Computed values

r²SCAN predicts that an As dangling bond (backed by two Ga and one In) near the interface of Al2O3 on In0.5Ga0.5As(110) (1.0 Å into the In0.5Ga0.5As from interface 1, the upper (110) face of In0.5Ga0.5As against Al2O3, total charge 0, reaction: As• + NH3 → As-NH2 + H) (remark: one path at one site in one model; the released atom ends up bonded, not free; an end point may not be fully relaxed; not checked against measurements) has an energy change from the isolated neutral dangling bond and gaseous NH3 to the final state of 1.07 eV.